{"compound": "Zn3Al7", "space_group": "C2/m", "method": "r2SCAN", "unscreened intraband plasma energy [eV]": 11.00, "unscreened plasma energy (minimum over polarisation directions) [eV]": 10.68, "energy of the lowest-lying plasmon [eV]": 15.60, "plasmonic quality factor −ε_1/ε_2 at 633 nm": 0.83, "fraction of incident sunlight absorbed by an opaque specimen [%]": 11, "luminous transmittance of a 10 nm thick film [%]": 7}
{"compound": "Nb4NiC2", "space_group": "Cmcm", "method": "r2SCAN", "unscreened intraband plasma energy [eV]": 2.85, "unscreened plasma energy (minimum over polarisation directions) [eV]": 2.23, "energy of the lowest-lying plasmon [eV]": 20.88, "fraction of incident sunlight absorbed by an opaque specimen [%]": 43, "luminous transmittance of a 10 nm thick film [%]": 23, "hyperbolic window width [eV]": 0.00}
{"compound": "Y3CuS", "space_group": "Pnma", "method": "r2SCAN", "unscreened intraband plasma energy [eV]": 1.82, "unscreened plasma energy (minimum over polarisation directions) [eV]": 0.94, "energy of the lowest-lying plasmon [eV]": 13.10, "plasmonic quality factor −ε_1/ε_2 at 633 nm": 0.26, "fraction of incident sunlight absorbed by an opaque specimen [%]": 49, "luminous transmittance of a 10 nm thick film [%]": 42}
{"compound": "Y2Ni12P7", "space_group": "P-6", "method": "r2SCAN", "unscreened intraband plasma energy [eV]": 1.94, "unscreened plasma energy (minimum over polarisation directions) [eV]": 1.24, "energy of the lowest-lying plasmon [eV]": 19.93, "plasmonic quality factor −ε_1/ε_2 at 633 nm": 0.00, "fraction of incident sunlight absorbed by an opaque specimen [%]": 46, "luminous transmittance of a 10 nm thick film [%]": 33}
{"compound": "Hf6MnIr5", "space_group": "Immm", "method": "r2SCAN", "unscreened intraband plasma energy [eV]": 3.37, "unscreened plasma energy (minimum over polarisation directions) [eV]": 3.22, "energy of the lowest-lying plasmon [eV]": 15.80, "plasmonic quality factor −ε_1/ε_2 at 633 nm": 0.03, "fraction of incident sunlight absorbed by an opaque specimen [%]": 43, "luminous transmittance of a 10 nm thick film [%]": 31}
{"compound": "BaCaIr2Si2", "space_group": "P4mm", "method": "r2SCAN+rVV10", "unscreened intraband plasma energy [eV]": 2.89, "energy of the lowest-lying plasmon [eV]": 11.85, "fraction of incident sunlight absorbed by an opaque specimen [%]": 55, "luminous transmittance of a 10 nm thick film [%]": 37, "hyperbolic window width [eV]": 0.00, "interband ε_2 averaged over 800–2500 nm": 18}
{"compound": "La2Pd3Zn2", "space_group": "Cmcm", "method": "r2SCAN", "unscreened intraband plasma energy [eV]": 3.22, "unscreened plasma energy (minimum over polarisation directions) [eV]": 2.97, "energy of the lowest-lying plasmon [eV]": 10.96, "plasmonic quality factor −ε_1/ε_2 at 633 nm": 0.24, "fraction of incident sunlight absorbed by an opaque specimen [%]": 41, "luminous transmittance of a 10 nm thick film [%]": 32}
{"compound": "La3BiN", "space_group": "Pm-3m", "method": "r2SCAN+rVV10", "unscreened intraband plasma energy [eV]": 4.88, "energy of the lowest-lying plasmon [eV]": 2.24, "transparency bandwidth above the plasmon resonance [eV]": 0.00, "plasmonic quality factor −ε_1/ε_2 at 633 nm": 0.08, "fraction of incident sunlight absorbed by an opaque specimen [%]": 48, "luminous transmittance of a 10 nm thick film [%]": 64}
{"compound": "BaPdGaGe2", "space_group": "I-4m2", "method": "r2SCAN", "unscreened intraband plasma energy [eV]": 3.70, "unscreened plasma energy (minimum over polarisation directions) [eV]": 2.84, "energy of the lowest-lying plasmon [eV]": 12.52, "plasmonic quality factor −ε_1/ε_2 at 633 nm": 0.22, "fraction of incident sunlight absorbed by an opaque specimen [%]": 43, "luminous transmittance of a 10 nm thick film [%]": 25}
{"compound": "ZrRh2Pt", "space_group": "P4/mmm", "method": "r2SCAN", "unscreened intraband plasma energy [eV]": 5.62, "energy of the lowest-lying plasmon [eV]": 12.45, "fraction of incident sunlight absorbed by an opaque specimen [%]": 41, "luminous transmittance of a 10 nm thick film [%]": 19, "hyperbolic window width [eV]": 0.00, "interband ε_2 averaged over 800–2500 nm": 31}
{"compound": "MgPd6Zn5", "space_group": "Cmmm", "method": "r2SCAN", "unscreened intraband plasma energy [eV]": 6.95, "unscreened plasma energy (minimum over polarisation directions) [eV]": 5.94, "plasmonic quality factor −ε_1/ε_2 at 633 nm": 0.66, "fraction of incident sunlight absorbed by an opaque specimen [%]": 32, "luminous transmittance of a 10 nm thick film [%]": 38, "hyperbolic window width [eV]": 0.00}
{"compound": "LiSn3I8", "space_group": "R-3m", "method": "r2SCAN+rVV10", "unscreened intraband plasma energy [eV]": 1.24, "unscreened plasma energy (minimum over polarisation directions) [eV]": 1.18, "energy of the lowest-lying plasmon [eV]": 0.65, "transparency bandwidth above the plasmon resonance [eV]": 0.51, "fraction of incident sunlight absorbed by an opaque specimen [%]": 78, "luminous transmittance of a 10 nm thick film [%]": 78}
{"compound": "PtAu5", "space_group": "C2/m", "method": "r2SCAN", "unscreened intraband plasma energy [eV]": 7.21, "unscreened plasma energy (minimum over polarisation directions) [eV]": 6.64, "plasmonic quality factor −ε_1/ε_2 at 633 nm": 0.67, "fraction of incident sunlight absorbed by an opaque specimen [%]": 30, "luminous transmittance of a 10 nm thick film [%]": 32, "interband ε_2 averaged over 800–2500 nm": 21}
{"compound": "Sc2PtAg", "space_group": "P4/mmm", "method": "r2SCAN", "unscreened intraband plasma energy [eV]": 5.95, "unscreened plasma energy (minimum over polarisation directions) [eV]": 5.77, "energy of the lowest-lying plasmon [eV]": 11.64, "plasmonic quality factor −ε_1/ε_2 at 633 nm": 0.67, "fraction of incident sunlight absorbed by an opaque specimen [%]": 39, "luminous transmittance of a 10 nm thick film [%]": 57}
{"compound": "VCr2Ru", "space_group": "F-43m", "method": "r2SCAN", "unscreened intraband plasma energy [eV]": 3.33, "energy of the lowest-lying plasmon [eV]": 10.38, "fraction of incident sunlight absorbed by an opaque specimen [%]": 40, "luminous transmittance of a 10 nm thick film [%]": 12, "interband ε_2 averaged over 800–2500 nm": 40}
{"compound": "SrMgBi2", "space_group": "I4/mmm", "method": "r2SCAN+rVV10", "unscreened intraband plasma energy [eV]": 4.08, "unscreened plasma energy (minimum over polarisation directions) [eV]": 0.32, "energy of the lowest-lying plasmon [eV]": 1.71, "transparency bandwidth above the plasmon resonance [eV]": 0.00, "fraction of incident sunlight absorbed by an opaque specimen [%]": 52, "luminous transmittance of a 10 nm thick film [%]": 49}